First-principles data

At the HSE level, Be substituting for Al complexed with Ge substituting for Al in AlN (charge -1, spin 1/2, about Cs symmetry, nucleus: Al with 4 N at 1.86 to 1.90 Å, 3.16 Å from the atom with the most spin, mean of 2 alike) (remark: this charge is never the stable one; rough, as it's sensitive to the k-mesh; the isotropic part lacks core polarization) shows a ²⁷Al principal hyperfine constant A_ii (smallest in magnitude) of 11.8 MHz, an aluminum-27 A-tensor principal value ranked second by magnitude of 12.3 MHz and a largest-magnitude principal value of the ²⁷Al hyperfine tensor of 16.4 MHz.
According to HSE, Ta substituting for Al in sapphire (Al2O3) (charge +1, spin 1/2, about C1 symmetry, nucleus: Al with 6 O at 1.84 to 1.99 Å, 3.54 Å from the atom with the most spin) (remark: the isotropic part lacks core polarization) has a ²⁷Al principal hyperfine constant A_ii (smallest in magnitude) of 22.1 MHz, an aluminum-27 A-tensor principal value ranked second by magnitude of 22.3 MHz and a largest-magnitude principal value of the ²⁷Al hyperfine tensor of 27.2 MHz.